Simulation summary

ωB97X-D3(BJ) predicts that the ligand redistribution Ta(CH3O)5(g) + BH3(g) → TaH(CH3O)4(g) + BH2OCH3(g) has a Ta-H distance (new bond in the first product) of 1.79 Å, a Ta-H Mayer bond order (new bond in the first product) of 0.98, a Hirshfeld charge on the Ta in the first product of 0.78 e, a B-O distance (new bond in the second product) of 1.34 Å, a B-O Mayer bond order (new bond in the second product) of 1.38 and a Hirshfeld charge on the B in the second product of 0.19 e. ωB97X-D3(BJ) predicts that gaseous TaHCl⁻ (triplet, anion of: chlorohydridotantalum) (remark: a ground state's spin is unsure) has a Ta-H distance of 1.873 Å, a Ta-Cl distance of 2.388 Å and a Cl-Ta-H angle of 180 degrees. ωB97X-D3(BJ) predicts that gaseous TaH2Cl3⁻ (doublet, anion of: trichlorodihydridotantalum) has a Ta-H distance (center to ligand) of 1.772 Å, a shortest Ta-Cl distance (center to ligand) of 2.337 Å, a longest Ta-Cl distance (center to ligand) of 2.405 Å, a smallest Cl-Ta-Cl angle of 99 degrees, a largest Cl-Ta-Cl angle of 163 degrees and a smallest Cl-Ta-H angle of 85 degrees. ωB97X-D3(BJ) predicts that gaseous TaH⁻ (quartet, anion of: tantalum monohydride) has a Ta-H distance of 1.869 Å. ωB97X-D3(BJ) gives the gas-phase abstraction TaH3Cp2 + OH → TaH2Cp2 + H2O a Ta-H distance (reacting bond in the first reactant) of 1.77 Å, a Ta-H Mayer bond order (reacting bond in the first reactant) of 0.92 and a Hirshfeld charge on the Ta in the first reactant of 0.25 e. ωB97X-D3(BJ) gives the ligand redistribution TaCl5(g) + BH3(g) → TaHCl4(g) + BH2Cl(g) a Ta-H distance (new bond in the first product) of 1.73 Å, a Ta-H Mayer bond order (new bond in the first product) of 0.96 and a Hirshfeld charge on the Ta in the first product of 0.58 e. ωB97X-D3(BJ) predicts that gaseous TaH2F⁺ (doublet, cation of: fluorodihydridotantalum) has a Ta-H distance (center to ligand) of 1.732 Å, a Ta-F distance of 1.785 Å, a F-Ta-H angle of 107 degrees and a H-Ta-H angle of 110 degrees. ωB97X-D3(BJ) gives gaseous TaHF4⁻ (doublet, anion of: tetrafluorohydridotantalum) a Ta-H distance of 1.785 Å, a Ta-F distance (center to ligand) of 1.950 Å, a smallest F-Ta-F angle of 84 degrees, a largest F-Ta-F angle of 159 degrees, a smallest F-Ta-H angle of 86 degrees and a largest F-Ta-H angle of 115 degrees.